Sb$_{2}$SnTe$_{3}$Y$_{6}$ (space group C2/m, no. 12) by r²SCAN+rVV10 => average net Bader charge per Y atom 1.70 e, average net Bader charge per Sn atom -2.03 e, average net Bader charge per Sb atom -1.86 e, average net Bader charge per Te atom -1.48 e
CCa$_{2}$Fe$_{2}$Si$_{2}$ (space group C2/m, no. 12) by DFT-r2SCAN => average net Bader charge per Ca atom 1.38 e, average net Bader charge per Fe atom -0.13 e, average net Bader charge per Si atom -0.62 e, average net Bader charge per C atom -1.26 e
Ir$_{2}$Sn$_{2}$Sr (space group I4/mmm, no. 139) by DFT-r2SCAN => average net Bader charge per Sr atom 1.43 e, average net Bader charge per Ir atom -1.25 e, average net Bader charge per Sn atom 0.53 e
AuBaCaZn (space group Amm2, no. 38) by DFT-r2SCAN => average net Bader charge per Ba atom 1.09 e, average net Bader charge per Ca atom 1.32 e, average net Bader charge per Au atom -1.66 e, average net Bader charge per Zn atom -0.75 e
C$_{9}$H$_{13}$NO$_{6}$S (space group P2$_{1}$, no. 4) by r²SCAN+rVV10 => average net Bader charge per C atom 0.19 e, average net Bader charge per H atom 0.31 e, average net Bader charge per O atom -1.32 e, average net Bader charge per N atom -1.15 e, average net Bader charge per S atom 3.37 e
C$_{4}$H$_{7}$NO$_{4}$ (aminosuccinic acid) (space group C2/c, no. 15) by r²SCAN+rVV10 => average net Bader charge per C atom 0.94 e, average net Bader charge per H atom 0.35 e, average net Bader charge per O atom -1.26 e, average net Bader charge per N atom -1.17 e
Bi$_{4}$La$_{2}$O$_{9}$ (space group C2, no. 5) by DFT-r2SCAN => average net Bader charge per La atom 2.20 e, average net Bader charge per Bi atom 1.82 e, average net Bader charge per O atom -1.30 e
C$_{4}$H$_{9}$B$_{5}$La$_{2}$O$_{15}$ (space group Cc, no. 9) by r²SCAN+rVV10 => average net Bader charge per La atom 2.31 e, average net Bader charge per H atom 0.25 e, average net Bader charge per B atom 2.43 e, average net Bader charge per C atom 0.82 e, average net Bader charge per O atom -1.49 e
Na2I3Br6 (space group C2/c) by r²SCAN+rVV10 => average net Bader charge per Na atom 0.87 e, average net Bader charge per I atom 0.34 e, average net Bader charge per Br atom -0.46 e
Hf$_{2}$ScZn$_{2}$ (space group Cmcm, no. 63) by DFT-r2SCAN => average net Bader charge per Sc atom 1.40 e, average net Bader charge per Hf atom 0.50 e, average net Bader charge per Zn atom -1.20 e
BCNiZr (space group P4/nmm, no. 129) by DFT-r2SCAN => average net Bader charge per Zr atom 2.00 e, average net Bader charge per Ni atom -0.17 e, average net Bader charge per B atom 0.41 e, average net Bader charge per C atom -2.25 e
HfMnO$_{6}$Sr$_{2}$ (space group C2/m, no. 12) by r²SCAN+U => average net Bader charge per Sr atom 1.62 e, average net Bader charge per Mn atom 2.05 e, average net Bader charge per Hf atom 2.64 e, average net Bader charge per O atom -1.32 e
teschemacherite (NH$_{4}$HCO$_{3}$) by r²SCAN+rVV10 => average net Bader charge per C atom 2.36 e, average net Bader charge per H atom 0.54 e, average net Bader charge per O atom -1.28 e, average net Bader charge per N atom -1.21 e
CoN$_{4}$Zr$_{6}$ (space group Cmcm, no. 63) by DFT-r2SCAN => average net Bader charge per Co atom -2.14 e, average net Bader charge per Zr atom 1.66 e, average net Bader charge per N atom -1.95 e
Cu$_{5}$Zn$_{5}$Zr$_{2}$ (space group Pmmm, no. 47) by DFT-r2SCAN => average net Bader charge per Zr atom 1.57 e, average net Bader charge per Cu atom -0.47 e, average net Bader charge per Zn atom -0.15 e
Al$_{2}$Ir$_{2}$Mn$_{2}$TaZr (space group P$\bar{4}$m2, no. 115) by DFT-r2SCAN => average net Bader charge per Zr atom 1.49 e, average net Bader charge per Ta atom 1.15 e, average net Bader charge per Mn atom 0.08 e, average net Bader charge per Ir atom -2.89 e, average net Bader charge per Al atom 1.49 e
Al$_{5}$W$_{2}$ (space group P4/mbm, no. 127) by DFT-r2SCAN => average net Bader charge per W atom -2.18 e, average net Bader charge per Al atom 0.87 e
Ca$_{2}$Cs$_{3}$I$_{7}$ (space group I4/mmm, no. 139) by r²SCAN+rVV10 => average net Bader charge per Cs atom 0.85 e, average net Bader charge per Ca atom 1.51 e, average net Bader charge per I atom -0.80 e
FePt$_{5}$Sb (space group P4/mmm, no. 123) by DFT-r2SCAN => average net Bader charge per Fe atom 1.08 e, average net Bader charge per Pt atom -0.40 e, average net Bader charge per Sb atom 0.90 e
BaI$_{3}$ (space group P$\bar{1}$, no. 2) by r²SCAN+rVV10 => average net Bader charge per Ba atom 1.51 e, average net Bader charge per I atom -0.50 e
GaNb$_{2}$Ru$_{5}$Si$_{2}$ (space group P4/mbm, no. 127) by DFT-r2SCAN => average net Bader charge per Nb atom 1.30 e, average net Bader charge per Ru atom -0.98 e, average net Bader charge per Ga atom 0.44 e, average net Bader charge per Si atom 0.93 e
AlMnPb$_{2}$S$_{5}$ (space group Cmc2$_{1}$, no. 36) by DFT-r2SCAN => average net Bader charge per Pb atom 1.11 e, average net Bader charge per Mn atom 1.32 e, average net Bader charge per Al atom 2.34 e, average net Bader charge per S atom -1.18 e
NaCaPO$_{4}$ (sodium calcium orthophosphate) (space group Cmcm, no. 63) by DFT-r2SCAN => average net Bader charge per Na atom 0.89 e, average net Bader charge per Ca atom 1.65 e, average net Bader charge per P atom 3.86 e, average net Bader charge per O atom -1.60 e
O$_{8}$SnZr$_{3}$ (space group P$\bar{4}$3m, no. 215) by DFT-r2SCAN => average net Bader charge per Zr atom 2.71 e, average net Bader charge per Sn atom 2.55 e, average net Bader charge per O atom -1.34 e
Fe$_{2}$Pt$_{3}$Ti (space group Pmmm, no. 47) by DFT-r2SCAN => average net Bader charge per Ti atom 1.51 e, average net Bader charge per Fe atom 0.69 e, average net Bader charge per Pt atom -0.96 e
Cl$_{2}$CoH$_{2}$O$_{2}$Yb (space group Pm, no. 6) by r²SCAN+U+rVV10 => average net Bader charge per Yb atom 1.78 e, average net Bader charge per Co atom 1.20 e, average net Bader charge per O atom -1.31 e, average net Bader charge per H atom 0.59 e, average net Bader charge per Cl atom -0.76 e
MgRuSn$_{4}$ (space group I4/mcm, no. 140) by DFT-r2SCAN => average net Bader charge per Mg atom 1.58 e, average net Bader charge per Ru atom -1.09 e, average net Bader charge per Sn atom -0.12 e
FeLi$_{3}$O$_{5}$Si (space group Pna2$_{1}$, no. 33) by r²SCAN+U => average net Bader charge per Li atom 0.90 e, average net Bader charge per Fe atom 1.82 e, average net Bader charge per Si atom 3.30 e, average net Bader charge per O atom -1.56 e
ordered In$_{0.0625}$Ga$_{0.875}$Al$_{0.0625}$ (space group Amm2, no. 38) by DFT-r2SCAN => average net Bader charge per In atom 0.13 e, average net Bader charge per Ga atom -0.05 e, average net Bader charge per Al atom 0.59 e
MnO$_{11}$P$_{3}$Sr$_{2}$ (space group P2$_{1}$/c, no. 14) by r²SCAN+U => average net Bader charge per Sr atom 1.71 e, average net Bader charge per Mn atom 1.94 e, average net Bader charge per P atom 3.87 e, average net Bader charge per O atom -1.54 e
B$_{2}$PTa$_{3}$ (space group P6$_{3}$/mmc, no. 194) by DFT-r2SCAN => average net Bader charge per Ta atom 1.55 e, average net Bader charge per B atom -1.67 e, average net Bader charge per P atom -1.31 e
O$_{6}$Rh$_{2}$Ru (space group P4$_{2}$/mnm, no. 136) by DFT-r2SCAN => average net Bader charge per Rh atom 1.64 e, average net Bader charge per Ru atom 2.00 e, average net Bader charge per O atom -0.88 e